Mg4CuZn, (100) film, about 13 Å thick, with In for the outermost Mg
functional: HSE06
computed energy gap: 0.00 eV

Pb5Se2Te3 (100) surface (space group I4/mmm, #139), 4.5 Å film
functional: r2SCAN
computed energy gap: 1.53 eV

Rh2In3 (space group P-3m1), (0001) surface, 10.9 Å film
functional: HSEsol
computed energy gap: 0.00 eV

CaLa4Te5 (001) surface (space group I4/mmm, #139), 16.0 Å film
functional: HSE06
computed energy gap: 0.00 eV

Sc2IrO6 (001) surface (space group P42/mnm, #136), 18.7 Å film
functional: HSE06
computed energy gap: 0.00 eV

BaSr2Ca3 (110) surface (space group P4/mmm, #123), 6.5 Å film
functional: HSE06
computed energy gap: 0.00 eV

scheelite-type ZrGeO4
functional: PBEsol
computed energy gap: 3.91 eV

Ta5W3 (space group R32, #155)
functional: HSE12s
computed energy gap: 0.00 eV